First-principles data

## freestanding (111)-oriented HfO2 thin film 5 cation layers thick, cut from the ferroelectric orthorhombic Pca2_1 phase, polar axis along c, 4 HF adsorbed on each surface per 45 Å² cell
one-shot HSE06 on r²SCAN+rVV10 orbitals and geometries results
remark: not checked against measurements
energy of the crystal that it was cut from relative to the bulk monoclinic (P21/c) phase: 71.9 meV per cation

## freestanding (001)-oriented tetragonal ZrO2 (P42/nmc) thin film with a thickness of 8 cation layers, planes indexed using lattice constants 3.6, 3.6, 5.2 Å, after adsorption of 2 H2O on each face of the 26 Å² cell
PBEsol on r²SCAN+rVV10 geometries results
remark: not checked against measurements
energy of the crystal that it was cut from relative to the bulk monoclinic (P21/c) phase: 78.7 meV per cation

## vacuum-separated Hf0.5Zr0.5O2 (011) slab containing 3 cation planes and constructed from the nonpolar orthorhombic structure (space group Pbcn), clean slab, Hf and Zr on alternating planes, indexed to a 4.9 × 5.7 × 5.2 Å bulk cell
r²SCAN on r²SCAN+rVV10 geometries results
remark: not checked against measurements
energy of the crystal that it was cut from relative to the bulk monoclinic (P21/c) phase: 107.4 meV per cation